| crystal | space group | case | theory | remark | result |
|---|---|---|---|---|---|
| LiMnO2 | Fddd | Zn substituting for Li, 1 in 8 | r²SCAN | - | total spin moment per cell 1 μ_B; largest local magnetic moment (spin contribution) 4.158 μ_B |
| InGaAl₅P₇ | R3m | neutral V_P (site 4 of 7), 42-site supercell | GGA-PBEsol | doubtful: the moment doesn't fit the electron count, so bands are partly filled on this k-mesh | total spin moment per cell 0.875 μ_B; largest local magnetic moment (spin contribution) 0.079 μ_B |
| MgHgZn₂S₄ | I-42m | Sb_S, 1 of 16 replaced | GGA-PBEsol | doubtful | total spin moment per cell 0.333 μ_B; largest local magnetic moment (spin contribution) 0.083 μ_B |
| NaLi2MoF6 | R-3 | Cl substituting for F, 1 in 24 | GGA-PBEsol | - | total spin moment per cell 12 μ_B; largest local magnetic moment (spin contribution) 1.906 μ_B |
| NaLiTe | P-62m | Bi_Te (next to 6 Li and 3 Na), 11.1% Bi doping | r2SCAN+D4 | - | total spin moment per cell 1 μ_B; largest local magnetic moment (spin contribution) 0.347 μ_B |
| scheelite-type CaMoO4 | I41/a | Al substituting for Mo, 12.5% Al | GGA-PBEsol | - | total spin moment per cell 3 μ_B; largest local magnetic moment (spin contribution) 0.539 μ_B |
| Ba₂TiSnO₆ | Fm-3m | P_O, 1 of 24 replaced | r2SCAN+D3(BJ) | - | total spin moment per cell 1 μ_B; largest local magnetic moment (spin contribution) 0.427 μ_B |
| AlB₃P₃As | Pm | neutral V_As, 32-site supercell | DSH | - | total spin moment per cell 1 μ_B; largest local magnetic moment (spin contribution) 0.262 μ_B |
| LaScBi₂O₆ | R3 | Cd_Bi (site 2 of 2), 1 of 6 replaced | r2SCAN+D3(BJ)-ATM | - | total spin moment per cell 1 μ_B; largest local magnetic moment (spin contribution) 0.188 μ_B |
| NaAuO2 | Cmcm | Ni substituting for Au, 1 in 8 | HLE16 | - | total spin moment per cell 1.002 μ_B; largest local magnetic moment (spin contribution) 0.526 μ_B |
| Ti₃Si₅C₈ | P3m1 | P_Si (site 1 of 5), 20% P doping | BLYP | doubtful | total spin moment per cell 0.000 μ_B; largest local magnetic moment (spin contribution) 0.000 μ_B |
| Ca₂CdO₃ | P-3m1 | Cl_O (next to 3 Ca and 3 Cd), 1 of 12 replaced | AM05 | doubtful: the moment doesn't fit the electron count, so bands are partly filled on this k-mesh | total spin moment per cell 0.556 μ_B; largest local magnetic moment (spin contribution) 0.066 μ_B |
| CrF5 | Pbcm | Ta substituting for Cr, 1 in 4 | LDA+U | - | total spin moment per cell 3.001 μ_B; largest local magnetic moment (spin contribution) 1.033 μ_B |
| MgZn₃O₄ | Cmcm | neutral V_Zn (site 1 of 2), 32-site supercell | PBEsol+SOC | - | total spin moment per cell 1.986 μ_B; largest local magnetic moment (spin contribution) 0.266 μ_B; maximum on-site orbital magnetic moment (absolute value) 0.007 μ_B |
| rock-salt lead telluride | Fm-3m | Nb_Pb, 1 of 16 replaced | DFT-LDA | doubtful: the moment doesn't fit the electron count, so bands are partly filled on this k-mesh | total spin moment per cell 2.622 μ_B; largest local magnetic moment (spin contribution) 2.086 μ_B |
| astatine (At) | - | Se_At in a sheet, 1 of 32 replaced | DFT-LDA | - | total spin moment per cell 0.998 μ_B; largest local magnetic moment (spin contribution) 0.396 μ_B |